DFT results

monoclinic PtNi3Ge2Si2 (space group Pm); MACE-MPA-0 (machine-learned potential); shear modulus (Hill average): 60.47 GPa; Young's modulus (Hill average): 159.2 GPa